| Formula | System | Theory | Remark | Ec − ε(−1/0) [eV] | Ec − ε(−2/−1) [eV] | ε(−1/0) − Ev [eV] | ε(−2/−1) − Ev [eV] |
|---|---|---|---|---|---|---|---|
| interstitial oxygen in low-density amorphous InGaZnO4 (4.75 g/cm³) | at a site where it rests at charge 0 as a peroxide ion, with O bonded to Zn at 1.95 Å, In at 2.15 Å, and O bonded to Zn at 2.12 Å, In at 2.29 Å, In at 2.31 Å | DD-PBE0 | a learned potential made the glass; not checked against measurements, and a related check on crystals missed; a single hole may be bound too weakly; one site in one model | 1.57 | 1.74 | 2.66 | 2.48 |